DFT results

a shorted capacitor of polar (Pca21) Hf0.5Zr0.5O2 (001) between Cr(110) electrodes (8 cation planes thick, ordered alloy, bcc Cr strained to fit the film, abrupt single-domain model, polarization counted from cubic fluorite) was studied in LDA on r2SCAN+rVV10 geometries (remark: the same calculation in HSE06 missed its lab check; the electrode is strained by up to 5.4%), where its electron injection barrier at the electrode from which the polarization points away equals 1.35 eV, its φBn at the interface where P points from the film into the electrode equals 1.63 eV, its hole injection barrier at the electrode from which the polarization points away equals 2.65 eV and its depth of the valence-band maximum below the electrode Fermi level (P toward the interface) equals 2.37 eV. a shorted capacitor of polar (Pca21) Hf0.5Zr0.5O2 (001) between Mo(110) electrodes (8 cation planes thick, ordered alloy, bcc Mo strained to fit the film, abrupt single-domain model, polarization counted from cubic fluorite, with Ti in place of the metal of the electrode's first plane at its top interface, polarized toward the top interface) was studied in PBEsol with a finer k-mesh on r2SCAN+rVV10 geometries (remark: the same calculation in HSE06 missed its lab check; a band edge is near the Fermi level in r2SCAN+rVV10, so carriers may spill into the film; electrons in the film probably pin an interface's barrier), where its electron injection barrier at the electrode from which the polarization points away equals 1.25 eV, its φBn at the interface where P points from the film into the electrode equals 0.26 eV, its hole injection barrier at the electrode from which the polarization points away equals 2.76 eV and its depth of the valence-band maximum below the electrode Fermi level (P toward the interface) equals 3.75 eV. Within spin-polarized r2SCAN+rVV10 on geometries relaxed without spin, a shorted capacitor of polar (Pca21) Hf0.5Zr0.5O2 (001) between Ti-ended TiN(111) electrodes (8 cation planes thick, ordered alloy, rock-salt TiN strained to fit the film, single domain, polarization counted from cubic fluorite, with Ga in place of all the outermost cations and 1/2 O removed for each outermost cation at its top interface, polarized away from the top interface) (remark: the same calculation in HSE06 missed its lab check; an interface reacted; the film became distorted at an interface) is found to have an electron injection barrier at the electrode from which the polarization points away of 2.14 eV, a φBn at the interface where P points from the film into the electrode of 0.37 eV, a hole injection barrier at the electrode from which the polarization points away of 2.49 eV and a depth of the valence-band maximum below the electrode Fermi level (P toward the interface) of 4.27 eV. Within LDA on r2SCAN+rVV10 geometries, a ferroelectric o-phase (Pca21) ZrO₂ (001) layer between two grounded Ti-terminated TiN (111) contacts (8 cation planes thick, rock-salt TiN strained to fit the film, abrupt single-domain model, polarization counted from cubic fluorite, with 1 O added for each outermost cation at its top interface, polarized toward the top interface) (remark: the same calculation in HSE06 missed its lab check) is found to have an electron injection barrier at the electrode from which the polarization points away of 0.78 eV, a φBn at the interface where P points from the film into the electrode of 1.00 eV, a hole injection barrier at the electrode from which the polarization points away of 3.07 eV and a depth of the valence-band maximum below the electrode Fermi level (P toward the interface) of 2.85 eV. an MFM capacitor of tetragonal (P4mm) PbZr₀.₅Ti₀.₅O₃ (001) with its TiN(001) top and bottom electrodes shorted (16 cation planes thick, ending in (Zr,Ti)O2 below and PbO above, ordered alloy, rock-salt TiN strained to fit the film, abrupt single-domain model, polarized toward the top interface) was studied in r2SCAN+rVV10 (remark: the same calculation in HSE06 missed its lab check; the electrode is strained by up to 5.5%; sensitive to spin), where its electron injection barrier at the electrode from which the polarization points away equals 0.36 eV, its φBn at the interface where P points from the film into the electrode equals 0.42 eV, its hole injection barrier at the electrode from which the polarization points away equals 2.45 eV and its depth of the valence-band maximum below the electrode Fermi level (P toward the interface) equals 2.38 eV. Within LDA on r2SCAN+rVV10 geometries, a short-circuited SrRuO₃/PbTiO₃/SrRuO₃ (001) capacitor with a tetragonal P4mm film and SrO-terminated electrodes (17 cation planes thick, ending in TiO2, cubic perovskite SrRuO3 strained to fit the film, abrupt single-domain model, with Nb in place of all the outermost cations at its top interface, polarized away from the top interface, reached by spontaneous reversal from the opposite polarity) (remark: the same calculation in HSE06 missed its lab check; sensitive to the k-mesh; carriers spilled into the film in r2SCAN+rVV10, so barriers and fields reflect a pinned band edge, not the interface; electrons in the film probably pin an interface's barrier) is found to have an electron injection barrier at the electrode from which the polarization points away of 0.23 eV, a φBn at the interface where P points from the film into the electrode of -0.32 eV, a hole injection barrier at the electrode from which the polarization points away of 1.37 eV and a depth of the valence-band maximum below the electrode Fermi level (P toward the interface) of 1.92 eV. a shorted capacitor of tetragonal (P4mm) KNbO3 (001) between Au(001) electrodes (16 cation planes thick, ending in NbO2 below and KO above, fcc Au strained to fit the film, abrupt single-domain model, polarized toward the top interface, reached by spontaneous reversal from the opposite polarity) was studied in r2SCAN+rVV10 (remark: the same calculation in HSE06 missed its lab check; sensitive to the k-mesh; a band edge is near the Fermi level in r2SCAN+rVV10, so carriers may spill into the film), where its electron injection barrier at the electrode from which the polarization points away equals 0.21 eV, its φBn at the interface where P points from the film into the electrode equals 1.49 eV, its hole injection barrier at the electrode from which the polarization points away equals 1.78 eV and its depth of the valence-band maximum below the electrode Fermi level (P toward the interface) equals 0.50 eV. a ferroelectric o-phase (Pca21) Hf₀.₅Zr₀.₅O₂ (001) layer between two grounded Ta-terminated TaN (111) contacts (monodomain ordered-alloy film 8 cation layers thick, rock-salt TaN strained into registry with it, atomically sharp interfaces, cubic fluorite taken as zero polarization, F added to the top interface at 1/2 per outermost cation, Pup state (toward the top electrode)) was studied in spin-polarized r2SCAN+rVV10 on geometries relaxed without spin (remark: the same calculation in HSE06 missed its lab check; an electrode reconstructed), where its electron injection barrier at the electrode from which the polarization points away equals 0.99 eV, its φBn at the interface where P points from the film into the electrode equals 0.79 eV, its hole injection barrier at the electrode from which the polarization points away equals 3.63 eV and its depth of the valence-band maximum below the electrode Fermi level (P toward the interface) equals 3.83 eV. a shorted capacitor of polar (Pca21) Hf0.5Zr0.5O2 (001) between TiC(110) electrodes (8 cation planes thick, ordered alloy, rock-salt TiC strained to fit the film, single domain, polarization counted from cubic fluorite) was studied in r2SCAN+rVV10 (remark: the same calculation in HSE06 missed its lab check; an electrode reconstructed; an interface reacted), where its electron injection barrier at the electrode from which the polarization points away equals 1.77 eV, its φBn at the interface where P points from the film into the electrode equals 1.24 eV, its hole injection barrier at the electrode from which the polarization points away equals 2.84 eV and its depth of the valence-band maximum below the electrode Fermi level (P toward the interface) equals 3.37 eV. Within PBEsol on r2SCAN+rVV10 geometries, a shorted capacitor of monoclinic (P21/c) Hf0.5Zr0.5O2 (001) between Ni(001) electrodes (8 cation planes thick, ordered alloy, clamped to the polar phase's lattice, twofold axis a along the polar phase's long axis, fcc Ni strained to fit the film, abrupt single-domain model) (remark: the same calculation in HSE06 missed its lab check) is found to have an average electron Schottky barrier of the top and bottom interfaces of 1.06 eV and a ΦBp (mean of top and bottom interfaces) of 2.74 eV. Within HSE06 band edges on the r2SCAN+rVV10 line-up, a shorted capacitor of tetragonal (P4mm) BaTiO3 (001) on SrO-ended SrRuO3(001) and under TiN(001) (17 cation planes thick, ending in TiO2, cubic perovskite SrRuO3 and rock-salt TiN strained to fit the film, abrupt single-domain model, polarized away from the top interface, reached by spontaneous reversal from the opposite polarity) (remark: this method missed its lab check; the top electrode is strained by up to 6.1%; sensitive to spin; carriers spilled into the film in r2SCAN+rVV10, so barriers and fields reflect a pinned band edge, not the interface) is found to have an electron injection barrier at the electrode from which the polarization points away of 0.37 eV, a φBn at the interface where P points from the film into the electrode of 0.47 eV, a hole injection barrier at the electrode from which the polarization points away of 2.96 eV and a depth of the valence-band maximum below the electrode Fermi level (P toward the interface) of 2.86 eV. Within RPBE on r2SCAN+rVV10 geometries, a shorted metal-ferroelectric-metal structure of Pca2_1 HfO₂(001) with Mo(110) as top and bottom electrodes (8 cation planes thick, bcc Mo strained to fit the film, abrupt single-domain model, polarization counted from cubic fluorite, with 1/2 N added for each outermost cation at its top interface, polarized toward the top interface) (remark: the same calculation in HSE06 missed its lab check) is found to have an electron injection barrier at the electrode from which the polarization points away of 1.74 eV, a φBn at the interface where P points from the film into the electrode of 1.71 eV, a hole injection barrier at the electrode from which the polarization points away of 2.81 eV and a depth of the valence-band maximum below the electrode Fermi level (P toward the interface) of 2.84 eV. Within PBEsol on r2SCAN+rVV10 geometries, a shorted capacitor of polar (Pca21) Hf0.5Zr0.5O2 (001) on Ti-ended TiN(111) and under RuAl(110) (8 cation planes thick, ordered alloy, rock-salt TiN and CsCl-type RuAl strained to fit the film, abrupt single-domain model, polarization counted from cubic fluorite, polarized away from the top interface) (remark: the same calculation in HSE06 missed its lab check; the film became distorted at an interface) is found to have an electron injection barrier at the electrode from which the polarization points away of 1.30 eV, a φBn at the interface where P points from the film into the electrode of 0.28 eV, a hole injection barrier at the electrode from which the polarization points away of 2.70 eV and a depth of the valence-band maximum below the electrode Fermi level (P toward the interface) of 3.71 eV. a wurtzite-type ZnO(0001) capacitor with N-terminated HfN(111) electrodes at zero bias (8 cation layers thick, rock-salt HfN strained to match the film, abrupt interfaces, single domain) was studied in PBEsol on r2SCAN+rVV10 geometries (remark: the same calculation in HSE06 missed its lab check; an electrode reconstructed; sensitive to the k-mesh; carriers spilled into the film in r2SCAN+rVV10, so barriers and fields reflect a pinned band edge, not the interface), where its electron injection barrier at the electrode from which the polarization points away equals -1.31 eV, its φBn at the interface where P points from the film into the electrode equals -0.47 eV, its hole injection barrier at the electrode from which the polarization points away equals 2.01 eV and its depth of the valence-band maximum below the electrode Fermi level (P toward the interface) equals 1.18 eV. Within HSE06 band edges on the r2SCAN+rVV10 line-up, a shorted capacitor of wurtzite ZnO (0001) between N-ended TiN(111) electrodes (8 cation planes thick, rock-salt TiN strained to fit the film, single domain) (remark: this method missed its lab check; an electrode reconstructed; an interface reacted) is found to have an electron injection barrier at the electrode from which the polarization points away of 1.18 eV, a φBn at the interface where P points from the film into the electrode of 0.87 eV, a hole injection barrier at the electrode from which the polarization points away of 1.37 eV and a depth of the valence-band maximum below the electrode Fermi level (P toward the interface) of 1.69 eV. a wurtzite-phase Zn₀.₆₇Mg₀.₃₃O (0001) layer between two grounded B-terminated ZrB₂ (0001) contacts (8 cation monolayers, alloy ordered with zigzag chains of the minor cation, misfit taken up by straining the AlB₂-type ZrB₂, atomically abrupt interfaces, no domain walls) was studied in HSE06 band edges on the r2SCAN+rVV10 line-up (remark: this method missed its lab check; carriers spilled into the film in r2SCAN+rVV10, so barriers and fields reflect a pinned band edge, not the interface), where its electron injection barrier at the electrode from which the polarization points away equals -0.83 eV, its φBn at the interface where P points from the film into the electrode equals 1.50 eV, its hole injection barrier at the electrode from which the polarization points away equals 4.24 eV and its depth of the valence-band maximum below the electrode Fermi level (P toward the interface) equals 1.92 eV. Within RPBE on r2SCAN+rVV10 geometries, a shorted capacitor of wurtzite Al0.67Sc0.33N (0001) on Ti-ended TiN(111) and under W(110) (8 cation planes thick, ordered alloy with zigzag chains of the rarer cation, rock-salt TiN and bcc W strained to fit the film, abrupt single-domain model, polarized toward the top interface) (remark: the same calculation in HSE06 missed its lab check; the bottom electrode is strained by up to 5.6%) is found to have an electron injection barrier at the electrode from which the polarization points away of 0.60 eV, a φBn at the interface where P points from the film into the electrode of 1.35 eV, a hole injection barrier at the electrode from which the polarization points away of 2.43 eV and a depth of the valence-band maximum below the electrode Fermi level (P toward the interface) of 1.68 eV. Within RPBE on r2SCAN+rVV10 geometries, (0001)-oriented wurtzite Al₀.₆₇Sc₀.₃₃N between shorted (110)-oriented molybdenum electrodes (8 cation planes thick, ordered alloy with zigzag chains of the rarer cation, bcc Mo strained to fit the film, abrupt single-domain model, with 1/3 N removed for each outermost cation at its top interface, polarized away from the top interface) (remark: the same calculation in HSE06 missed its lab check) is found to have an electron injection barrier at the electrode from which the polarization points away of 0.72 eV, a φBn at the interface where P points from the film into the electrode of 1.31 eV, a hole injection barrier at the electrode from which the polarization points away of 2.28 eV and a depth of the valence-band maximum below the electrode Fermi level (P toward the interface) of 1.69 eV. a shorted capacitor of tetragonal (P4mm) BaTiO3 (001) on SrO-ended SrRuO3(001) and under SrO-ended SrMoO3(001) (17 cation planes thick, ending in TiO2, cubic perovskite SrRuO3 and cubic perovskite SrMoO3 strained to fit the film, abrupt single-domain model, polarized away from the top interface) was studied in spin-polarized r2SCAN+rVV10 on geometries relaxed without spin (remark: the same calculation in HSE06 missed its lab check; sensitive to the k-mesh; sensitive to spin; a band edge is near the Fermi level in r2SCAN+rVV10, so carriers may spill into the film), where its electron injection barrier at the electrode from which the polarization points away equals 0.27 eV, its φBn at the interface where P points from the film into the electrode equals 0.00 eV, its hole injection barrier at the electrode from which the polarization points away equals 1.95 eV and its depth of the valence-band maximum below the electrode Fermi level (P toward the interface) equals 2.22 eV. an MFM capacitor at 0 V (ferroelectric: Pca21 Hf₀.₅Zr₀.₅O₂ (001), both electrodes: Si-terminated CoSi₂ (001)) (8 cation planes thick, ordered alloy, fluorite-type CoSi2 strained to fit the film, abrupt single-domain model, polarization counted from cubic fluorite, with 1/2 O added for each outermost cation at its top interface, polarized toward the top interface) was studied in PBEsol with a finer k-mesh on r2SCAN+rVV10 geometries (remark: the same calculation in HSE06 missed its lab check; the electrode is strained by up to 5.1%), where its electron injection barrier at the electrode from which the polarization points away equals 1.21 eV, its φBn at the interface where P points from the film into the electrode equals 0.87 eV, its hole injection barrier at the electrode from which the polarization points away equals 2.81 eV and its depth of the valence-band maximum below the electrode Fermi level (P toward the interface) equals 3.15 eV. a shorted capacitor of wurtzite ZnO (0001) between C-ended TiC(111) electrodes (8 cation planes thick, rock-salt TiC strained to fit the film, abrupt single-domain model) was studied in r2SCAN+rVV10 (remark: the same calculation in HSE06 missed its lab check; the electrode is strained by up to 5.7%; an electrode reconstructed; sensitive to the k-mesh; a band edge is near the Fermi level in r2SCAN+rVV10, so carriers may spill into the film), where its electron injection barrier at the electrode from which the polarization points away equals -1.20 eV, its φBn at the interface where P points from the film into the electrode equals -0.34 eV, its hole injection barrier at the electrode from which the polarization points away equals 2.39 eV and its depth of the valence-band maximum below the electrode Fermi level (P toward the interface) equals 1.53 eV. a shorted capacitor of wurtzite ZnO (0001) between W(110) electrodes (8 cation planes thick, bcc W strained to fit the film, single domain) was studied in LDA on r2SCAN+rVV10 geometries (remark: the same calculation in HSE06 missed its lab check; an interface reacted; sensitive to the k-mesh; a band edge is near the Fermi level in r2SCAN+rVV10, so carriers may spill into the film), where its electron injection barrier at the electrode from which the polarization points away equals -0.91 eV, its φBn at the interface where P points from the film into the electrode equals -0.76 eV, its hole injection barrier at the electrode from which the polarization points away equals 1.66 eV and its depth of the valence-band maximum below the electrode Fermi level (P toward the interface) equals 1.51 eV. Within LDA on r2SCAN+rVV10 geometries, a polar tetragonal (P4mm) KNbO₃(001) slab between the (001) faces of two short-circuited vanadium electrodes (16 cation planes thick, ending in NbO2 below and KO above, bcc V strained to fit the film, abrupt single-domain model, polarized away from the top interface) (remark: the same calculation in HSE06 missed its lab check; the electrode is strained by up to 5.8%; sensitive to the k-mesh; carriers spilled into the film in r2SCAN+rVV10, so barriers and fields reflect a pinned band edge, not the interface) is found to have an electron injection barrier at the electrode from which the polarization points away of -0.41 eV, a φBn at the interface where P points from the film into the electrode of -0.26 eV, a hole injection barrier at the electrode from which the polarization points away of 1.94 eV and a depth of the valence-band maximum below the electrode Fermi level (P toward the interface) of 1.79 eV. a shorted capacitor of polar (Pca21) Hf0.5Zr0.5O2 (001) between W(110) electrodes (8 cation planes thick, ordered alloy, bcc W strained to fit the film, abrupt single-domain model, polarization counted from cubic fluorite, with Ti in place of the metal of the electrode's first plane at its top interface, polarized away from the top interface) was studied in RPBE on r2SCAN+rVV10 geometries (remark: the same calculation in HSE06 missed its lab check), where its electron injection barrier at the electrode from which the polarization points away equals 1.00 eV, its φBn at the interface where P points from the film into the electrode equals 1.83 eV, its hole injection barrier at the electrode from which the polarization points away equals 3.17 eV and its depth of the valence-band maximum below the electrode Fermi level (P toward the interface) equals 2.35 eV.